We ran transition-state theory on HSE06-D3(BJ)//r2SCAN+rVV10 on the reaction OH* + PhSH → SPh* + H2O (PhSH = benzenethiol) on methylated amorphous SiO2 with 2.8 Si-CH3/nm² and 1.4 OH/nm² (model of SiOCH) (in-plane cell area 1.45 nm², pressure of the gas 10 Pa) (remark: r2SCAN+rVV10 missed its lab check on sticking probabilities; one patch of a glass that a learned potential made; the slab may have a lower form) and found that its log10 of the net turnover frequency in s⁻¹ at 150 °C, neglecting competing reactions is -12.6, its log10 of the net turnover frequency in s⁻¹ at 250 °C, neglecting competing reactions is -10.4, its log10 of the net turnover frequency in s⁻¹ at 350 °C, neglecting competing reactions is -8.9 and its log10 of the net turnover frequency in s⁻¹ at 450 °C, neglecting competing reactions is -7.8.